Calculated properties

compound, system, theory, remark, reactant adsorption energy (negative if bound) [eV], ΔE (separated reactants → product) [eV], "ΔE_rxn (separated reactants → product, best site found) [eV]"
amorphous SiO2 surface bearing 4.1 OH per square nanometer, "etch step (*O)3SiF + Cl2(g) → (*O)2SiClF + *OCl (Cl2 breaking the Si-O back bond), central Si with r(Si–F) = 1.59 Å and r(Si–O) = 1.60, 1.63, 1.63 Å before reaction, scissile bond 1.63 Å, A_cell = 1.45 nm²", rev-vdW-DF2//r2SCAN+rVV10, "not checked against measurements; one patch of a glass that a learned potential made; one site of one small amorphous model; the reference surface relaxed to a lower form; the surface is metastable, as it has a lower form", -0.43, 0.44, 0.03